Calculated properties

Crystal  Symmetry  Method  Calculated minimum vertical band gap [eV]
Ga3AlSbAs3  P3m1  r2SCANh  0.448